Calculated properties

Compound  Symmetry  System  Method  Remark  Result
B$_{2}$NSb  P$\bar{6}$m2, No. 187  -  rev-vdW-DF2  -  energy of formation 1.6 eV/atom
InAlAsCl  R3m, No. 160  -  PBE0@PBE  -  calculated band gap 2.4 eV
tetragonal intermetallic Y₄Pd₄AlBi  #83  -  PW91  -  calculated band gap 0.0 eV
AgAlOSe  Pmm2, No. 25  at a pressure of 0.5 GPa  r²SCAN+D3(BJ)  doubtful  density of states within about 0.2 eV of the Fermi level 0.125 states/eV per atom
MoS2  -  sheet, -0.8% uniaxial strain in its plane, at right angles to a shortest lattice vector  PET-OMAD-S (machine-learned potential)  -  energy relative to the unstrained cell 0.835 meV/atom; uniaxial stress, positive in tension -1.047 N/m
FeMn$_{2}$SO$_{7}$  Cm, No. 8  -  PBE+U  -  energy of formation -1.8 eV/atom
PtNiSi$_{2}$  P2$_{1}$, No. 4  (001)-plane biaxial strain: +3%, cell clamped out of plane  CHGNet 0.3.0 (machine-learned potential)  -  energy relative to the unstrained cell 18.52 meV/atom; mean in-plane stress, positive in tension 6.556 GPa
germanium nitride (Ge$_{3}$N$_{4}$)  Fd$\bar{3}$m, No. 227  with the lattice vectors of Si$_{3}$N$_{4}$  DFT-LDA  -  mean electron mass 0.37 m_e